We ran HSE06 hybrid DFT on an Al–Zr defect pair (Al(La)–Zr(La)) in hexagonal lanthanum oxide (No. 164) (charge 0, spin 1/2, about Cs symmetry, nucleus: La with 7 O at 2.39 to 2.74 Å, 3.54 Å from the atom with the most spin, mean of 2 alike) (remark: hardly checked against measurements for such a metal; this charge is never the stable one; the isotropic part lacks core polarization) and found that its isotropic ¹³⁹La hyperfine coupling a is -0.12 MHz and its axial ¹³⁹La hyperfine coupling b (A∥ = a + 2b) is 3.66 MHz.